compound & space group & case & method & remark & result \\
\hline
reaction Al(acac)Cl2* → Al(acac)Cl* + Cl* on Al/Cu-terminated θ-CuAl2(101) & - & acac: acetylacetonate & harmonic transition-state theory on optB88-vdW//rev-vdW-DF2 & the same calculation in rev-vdW-DF2 missed its lab check on barriers; no saddle, as the path falls straight to the products & log10 of the forward rate coefficient in s⁻¹ at 200 °C 12.7; log10 of the forward rate coefficient in s⁻¹ at 300 °C 12.7; log10 of the forward rate coefficient in s⁻¹ at 400 °C 12.7; log10 of the reverse rate coefficient in s⁻¹ per surface site at 300 °C, for unit coverages of the reacting species 8.5; base-10 logarithm of the reactive sticking coefficient at 300 °C 0.0 \\
AlF3 & - & Al PKA, α-AlF3, CN = 6 (F), 176 atoms, 0 K, knock-on ~3° from [11-20], 38° from the closest bond, miss distance 0.2 Å to the Al atom 4.8 Å in front, one MD run with 61.6 eV PKA energy & r²SCAN molecular dynamics & - & distance between the recoiling atom and its original site 3.22 fs into the recoil 0.66 Å; distance between the recoiling atom and its original site 4.87 fs into the recoil 0.98 Å; distance between the recoiling atom and its original site 7.2 fs into the recoil 1.40 Å; distance between the recoiling atom and its original site 10.96 fs into the recoil 2.06 Å; distance between the recoiling atom and its original site 16.43 fs into the recoil 2.79 Å; distance between the recoiling atom and its original site 24.02 fs into the recoil 3.14 Å \\
chlorine-passivated germanium (111) surface & - & reaction BH3(g) + Cl* → BH2* + HCl(g) (exchange with a surface group; the two bonds swap partners) at a surface Ge atom, surface supercell of 1.25 nm² & HSE06-D3(BJ)//r²SCAN+rVV10 & not checked against measurements & Ea from the adsorbed state 1.99 eV; ETS − E(separated reactants) 1.72 eV; reverse reaction barrier relative to the adsorbed product state 1.59 eV; ΔE‡_overall, largest rise from any state to a subsequent one, desorption step included 1.99 eV \\
monoclinic HfO2 & P21/c & Al(Hf)-La(Hf) associate, -1 charge state, S = 1/2, symmetry close to C1 & PBEsol on HSE06 geometries & this charge is never the stable one & summed spin population Σρ(Al) 0.00 electrons; summed spin population Σρ(Hf) -0.01 electrons; summed spin population Σρ(La) 0.02 electrons; summed spin population Σρ(O) 1.00 electrons \\
the gas-phase dissociation Zr(NHtBu)(OMe)3 → Zr(OMe)3 + NHtBu & - & - & ωB97M-V//ωB97X-D3(BJ) & not checked against measurements & dissociation energy at 0 K 4.01 eV \\
Ca on Ga's site with added H near the interface of Al2O3 on GaN(0001) & - & 3.3 Å from the Al2O3/Ga-face GaN(0001) interface (interface 1), on the GaN side & TASK & one site in one model; one charge is only metastable; involves a charge at which the stack's own anions bond to each other; the same calculation in HSE06 missed its lab check & Et − Ev (+2/+1), GaN -0.32 eV \\
rutile SnO2 & P42/mnm & Sc(Sn) center, spin state with total moment 1 μB for defect charge 0 and 0 μB for defect charge -1 & DD-r²SCAN & from an extrapolated curve; such barriers missed their lab check, and real ones can be far lower & Eb (Marcus), electron capture, q = 0 0.41 eV; Eb,p (classical, CC diagram, q = -1 before capture) 0.00 eV; Marcus barrier height for hole trapping at the defect with charge -1 0.00 eV \\
amorphous oxide of Ga and Zn in the atomic ratio 2:1 & - & O vacancy (charge +1; the missing O was bonded to 2 Ga and 1 Zn; nearest metals Ga at 1.6 Å, Zn at 1.8 Å, Ga at 3.1 Å, Zn at 3.3 Å and Ga at 3.5 Å) & HSE06 on r²SCAN geometries & not checked against measurements; a learned potential made the glass; this form is never the stable one in HSE06 & standard deviation of the full EPR spectrum due to In, Ga and H hyperfine splittings 93.5 mT; residual In, Ga and H hyperfine-induced ESR width without the dominant nucleus (SD of the full spectrum about its centre) 3.9 mT; spin participation number divided by the number of atoms in the cell (N ≈ 170) 0.030 \\
subsurface hydrogen occupying an interstitial position in Si-terminated ZrSi2(021) & - & axes c < a < b, 1.6 H atoms/nm², most stable site 2.58–5.16 Å below the surface & RPBE on rescaled rev-vdW-DF2 geometries & the same calculation in rev-vdW-DF2 missed its lab check on pure metals & H solution energy relative to half a gas-phase H2 molecule (negative if exothermic) 0.80 eV; energy with respect to surface-adsorbed H 1.16 eV \\
amorphous Si2N2O with 1.7 × 10¹⁴ NH2/cm², 3.4 × 10¹⁴ OH/cm² and 3.4 × 10¹⁴ NH/cm² & - & etch step (*N)(*O)2Si(NH2) + H2O(g) → (*N)(*O)Si(NH2)(OH) + *OH (H2O breaking the Si-O back bond), fourfold-coordinated Si, initially 1.63/1.64 Å from its O neighbors and 1.71/1.72 Å from its N neighbors, 1.63 Å bond dissociates, 1.18 nm² simulation cell & HSE06-D3(BJ)//r²SCAN+rVV10 & not checked against measurements; its edge-sharing tetrahedra may be unusually reactive; one patch of a glass that a learned potential made; one site of one small amorphous model; the surface is metastable, as it has a lower form & ΔE (separated reactants → product) 0.32 eV \\
4H-SiC (P63mc) with N on 0.781% of the Si sites (3.8×10²⁰ cm⁻³) & - & periodic array of neutral dopants, site beside 4 C (quasi-cubic), at the undoped r2SCAN lattice, site symmetry m, no spin-orbit coupling & LAK on r²SCAN geometries & not checked against measurements; another form is close in energy, and other methods may prefer it & net magnetic moment per dopant 1 μB; site-projected magnetic moment of N 0.23 μB; magnetic moment on the nearest neighbors of N 0.28 μB \\
tungsten substituted for aluminum at the coincidence-site-lattice (CSL) interface of Al3Sc(111) and Ru(0001) & - & one impurity atom per 0.87 nm², near-coincidence match of 3:13 surface cells, in-plane rotation 16.1°, misfit accommodated by straining the ruthenium 2.7% and 2.7% & r²SCAN & not checked against measurements; an idealized interface, with no sites tried inside the Ru; the conductor would break within itself first & energy to move a solute from a substitutional site in bulk Al3Sc to the Al3Sc fracture surface (negative if bound) 0.12 eV \\
regular network Si-O bond near the interface of a-SiO2 with an a-Y2O3 overlayer & - & 0.7 Å into the amorphous SiO2 from interface 1, total charge 0, reaction: among the atoms of Si-O + a free H atom, a step that breaks Y-O, Y-O and Si-O and forms Y-O, Y-O, Y-O and O-H & RPBE & one path at one site in one model; an end point may not be fully relaxed; may include a change elsewhere in the stack; not checked against measurements & reaction energy (negative = exothermic) -0.62 eV \\
pristine Ru(0001) & - & O atom (bonded to C, and to Ru of the surface; one of 2 alike) of intact adsorbed Co(CO)3(NO), θ = 0.99 nm⁻² & RPBE ΔSCF on r²SCAN+rVV10 geometries & not checked against measurements; partly dissociated, with a bond stretched by over 18% & O 1s binding energy shift relative to O bonded to C in gas-phase Co(CO)3(NO) (work function of the adsorbate-free surface added) -3.96 eV \\
H3O⁺-mediated hydrolysis of the Si–C bond of the SiC or SiCO model cluster Si(OH)3-CH2Si(OH)3 in water & - & 3 extra explicit H2O, [etchant] = 1 M, dissociative mechanism & PBE0-D3(BJ)/SMD//B3LYP-D4 & this method missed its lab check; no saddle was found, so a constrained structure stands in for it; probably too high, as the hydronium must stay beside the bond & ΔG‡ of TS3 for Si–O formation with H transfer at 25 °C, measured from the separated reactants 147.6 kJ mol⁻¹ \\
reaction dmap* → CH3N(CH3)CH2C(CH3)O* + H* on Ni/Si-terminated NiSi(111) precovered with 10.4 O per nm² & - & 1.16 nm² cell, dmap: 1-dimethylamino-2-propoxide & harmonic transition-state theory on RPBE//rev-vdW-DF2 & the surface itself rearranges; the layer rearranges into a lower form than its reference; the layer has a lower arrangement that the search missed; counts from the reactant's rearranged layer; the search may have missed a lower arrangement of the layer; may include a further rebuilding of the surface & log10 of the forward rate coefficient in s⁻¹ at 200 °C -5.1; log10 of the forward rate coefficient in s⁻¹ at 300 °C -1.9; log10 of the forward rate coefficient in s⁻¹ at 400 °C 0.4 \\